DFT results

r²SCAN+U run on MnVSiO5 (Cc) finished: ρ = 3.87 g/cm3, signed distance to the hull of all other phases (positive above) = 56 meV atom⁻¹
r²SCAN+rVV10 run on potassium ruthenate(VI) (K2RuO4) (Pnma) finished: ρ = 3.34 g/cm3, signed distance to the hull of all other phases (positive above) = 47 meV atom⁻¹, E_coh = 4.34 eV atom⁻¹
r2SCAN run on Tl2HfF6 (thallium hafnium fluoride) (Fm-3m) finished: ρ = 6.97 g/cm3, signed distance to the hull of all other phases (positive above) = 62 meV atom⁻¹, E_coh = 4.87 eV atom⁻¹
PBE run on IrSBr (F-43m) finished: ρ = 6.94 g/cm3, signed distance to the hull of all other phases (positive above) = 37 meV atom⁻¹, E_coh = 4.23 eV atom⁻¹
PBE run on Zr2WB3 (Cmcm) finished: ρ = 8.96 g/cm3, signed distance to the hull of all other phases (positive above) = 161 meV atom⁻¹, E_coh = 7.23 eV atom⁻¹, density of states at the Fermi energy = 0.36 per eV per atom
PBE run on rock-salt terbium(III) nitride finished: ρ = 9.49 g/cm3, signed distance to the hull of all other phases (positive above) = -1272 meV atom⁻¹, density of states at the Fermi energy = 0.01 per eV per atom [experimental value: density 9.55 g/cm³ (cubic, 298 K)]
r2SCAN run on Li17Sr2 (R-3m) finished: ρ = 1.02 g/cm3, signed distance to the hull of all other phases (positive above) = 5 meV atom⁻¹, E_coh = 1.60 eV atom⁻¹, density of states at the Fermi energy = 0.55 per eV per atom
r2SCAN run on TaCrGe (tantalum chromium germanide) (P-62m), NM calculation finished: ρ = 11.72 g/cm3, E_coh = 5.28 eV atom⁻¹, density of states at the Fermi energy = 0.44 per eV per atom